Simulation summary

- Cs3KI4 in Pm-3m: HSE06@PBE calculated band gap 4.8 eV